First-principles data

When one HCl molecule in amorphous GeS2 (at one cell's bottleneck, centred 2.34 Å from the nearest atom of the undisturbed glass, closest contact H to S 2.69 Å) is calculated with r²SCAN+rVV10 (remark: not checked against measurements; a learned potential made the glass; for the intact gas, which may also react with the glass; the top is approximate, as no saddle converged), the E<sub>TS</sub> − E<sub>gas</sub> for permeation (TS: highest point of the easiest path through the glass, gas: free-gas reference state) is 0.40 eV, the E<sub>TS</sub> − E<sub>min</sub> for diffusion (TS: highest point of the easiest path through the glass, min: lowest-energy site) is 0.85 eV and the zero-point vibrational energy correction to the permeation barrier height is 0.04 eV.